Simulation summary

GGA-PBEsol predicts that Pd substituting for Co in FeCo2Pt [P4/mmm] (1 in 16) has a DOS within ~0.4 eV of EF of 1.031 states/eV per atom, a spin polarization P close to the Fermi level of -37.22 %, a cell spin magnetic moment of 49.72 Bohr magnetons and a largest single-site spin moment (m_max) of 2.824 Bohr magnetons. r²SCAN gives the neutral yttrium vacancy (next to 8 Co, 4 P and 4 Si) in Y2Co4Si3P [P4mm] (40-atom host supercell) (remark: doubtful: the average over energy may be far from the value at the Fermi level itself, and can even change the other way) a spin polarization P close to the Fermi level of 13.20 %. GGA-PBEsol gives a niobium-for-gadolinium substitution in M-type gadolinium orthotantalate [C2/c] (1 of 4 replaced) a substitution energy of 5.34 eV. HISS predicts that the neutral selenium vacancy (site 2 of 3) in Zn4SSe3 [Cm] (32-atom host supercell) has a calculated widest DOS gap near the Fermi level EF of 3.025 eV and a calculated HOMO-LUMO energy gap ΔEHL of 3.025 eV. HSE predicts that a neutral Os interstitial in RuOsTe4 [P2/m] (24-atom cell, from the pure elements) (remark: doubtful: it includes the strain energy of another functional's geometry) has a defect formation enthalpy ΔHf of 3.15 eV. SevenNet-0 (machine-learned potential) predicts that the (100) surface of UCoP2 [P4/nmm] (3.7 Å film) has an E_surf of 1.25 J m-2. LDA gives the (11-20) surface plane of chromium aluminum fluoride CrAlF6 [R-3] (slab thickness = 7.4 Å) an ionization potential (IP) of 7.78 eV. HSE predicts that a (100) film of PdAu (about 9 Å thick ({0001} on the underlying hexagonal axes), with Ag for the outermost Au) (remark: doubtful) has a workfunction of 4.83 eV.